When HfTiC₂ in P4/mmm, no. 123 is calculated with optB88-vdW (remark: doubtful: it includes the strain energy of another functional's geometry), the E_mix (ref. TiC and HfC, both Fm3̄m) is 59.48 meV per atom.